crystal, space group, system, method, result
PbZrO4, "I4_1md, no. 109", "(110) facet, d_slab = 9.8 Å", r2SCAN, ionization potential (IP) 7.9 eV
Zn4S3Se, Cm, "I substituting for S (site 1 of 6), 1 in 12", r2SCAN, substitutional energy 2.8 eV
PtMg4Si2, "R-3m, no. 166", "(11-20) facet, d_slab = 6.6 Å", MVS, DOS within ~0.2 eV of EF 0.363 states/eV per atom
ordered BaAu2Si0.5Ge0.5S2Se2, "P2, no. 3", -, r2SCAN, electron effective mass 0.34 m0
Zn6MnMg, "Amm2, no. 38", "(010) facet, d_slab = 4.1 Å", PBEsol, net spin moment 0.4 μB per atom
InGa4AsSb4, R3m, "(11-20) surface, 6.5 Å film", PBEsol, ionization potential (IP) 4.7 eV
CuNaK2F6 elpasolite, -, "gold incorporated on the copper sublattice (AuCu), 1 out of 4", r2SCAN, total spin magnetic moment of the cell 4 μB; maximum site-projected spin moment 1.138 μB
ordered Fe3Al0.75Ga0.25, "Imm2, no. 44", -, PBEsol, formation enthalpy -0.2 eV/atom